DFT results

compound & space group & case & method & remark & volume per atom [Å³/atom] \\
\hline
Sr2TiSnO6 & I4/m, no. 87 & - & SevenNet-0 (machine-learned potential) & - & 13 \\
Sr2HfTiO6 & I4/m, no. 87 & - & DFT-PBEsol & - & 13 \\
Sr2Zr2TeSe5 & Amm2, no. 38 & - & MACE-MPA-0 (machine-learned potential) & - & 31 \\
CrVO2S2 & Cmmm, no. 65 & - & DFT-PBE & - & 13 \\
BaSrTi2O6 & Pm & +1.2% biaxial strain in the (001) plane & rigid-ion Morse (force field) & doubtful & 13 \\
MgZnB4C4 & P2/m, no. 10 & - & DFT-PBE & - & 9 \\
KLaPt2Sb2 & Pmm2, no. 25 & -1.5% biaxial strain parallel to (001) & PET-OMat-S (machine-learned potential) & - & 27 \\
Mo3Al5 & P4/mmm, no. 123 & - & LAK & - & 15 \\
Fe4CoPdNi2 & P4/mmm, no. 123 & - & DFT-PBE & - & 12 \\
Mg3RuC4 & Immm, no. 71 & - & DFT (r2SCAN) & - & 11 \\
RuCo4Cu & C2/m, no. 12 & -2.4% strain applied along the [100] axis & DFT-PBE & - & 11 \\
InAl3As2N2 & C2, no. 5 & - & PET-OMAD-S+D3(BJ) (machine-learned potential) & - & 16 \\